Simulation summary

Hf2RuPdSb2 (space group I-42d, #122)
functional: r2SCAN
rms displacement of Hf along c at 298 K: 0.063 Å
√⟨u_⊥c²⟩ of Hf at 298 K: 0.064 Å
rms displacement of Ru along c at 298 K: 0.061 Å
√⟨u_⊥c²⟩ of Ru at 298 K: 0.062 Å
rms displacement of Pd along c at 298 K: 0.069 Å
√⟨u_⊥c²⟩ of Pd at 298 K: 0.068 Å

Bi2(SeO4)(TeO3)2 (space group C2/c)
functional: r2SCAN
rms displacement of Se along the a axis at 298 K: 0.103 Å
rms displacement u_rms of Se along [010] at T = 298 K: 0.115 Å
rms displacement of Se along c at 298 K: 0.105 Å
rms displacement of O along the a axis at 298 K: 0.147 Å
rms displacement u_rms of O along [010] at T = 298 K: 0.155 Å
rms displacement of O along c at 298 K: 0.138 Å

CsAgTeS3 (space group P2_1/c, #14)
functional: r2SCAN+rVV10
rms displacement of Te along the a axis at 298 K: 0.133 Å
rms displacement u_rms of Te along [010] at T = 298 K: 0.115 Å
rms displacement of Te along c at 298 K: 0.124 Å
rms displacement of S along the a axis at 298 K: 0.150 Å
rms displacement u_rms of S along [010] at T = 298 K: 0.127 Å
rms displacement of S along c at 298 K: 0.137 Å

CaBi2O6 (space group P-31m, #162)
functional: r2SCAN
rms displacement of Ca along c at 298 K: 0.083 Å
√⟨u_⊥c²⟩ of Ca at 298 K: 0.091 Å
rms displacement of Bi along c at 298 K: 0.089 Å
√⟨u_⊥c²⟩ of Bi at 298 K: 0.066 Å
rms displacement of O along c at 298 K: 0.099 Å
√⟨u_⊥c²⟩ of O at 298 K: 0.092 Å